Computed values

monoclinic CuInTeS (Cc, monoclinic); DFT-r2SCAN (remark: doubtful: it includes the strain energy of another functional's geometry); formation energy -0.5 eV/atom